Calculated properties

Formula, System, Theory, Remark, Binding energy (positive if bound) relative to interstitial H 5.4 Å into the amorphous HfO2 (Fermi level at the VBM of monolayer MoS2) [eV]
O dangling bond (backed by three Hf) with added H near the interface of amorphous HfO2 on monolayer MoS2, "depth in a-HfO2 = 1.5 Å, relative to interface 2", HSE06+D3(BJ), one site in one model; the defect moves or rebonds away from this site; a lower structure may be missing; not checked against measurements, -0.77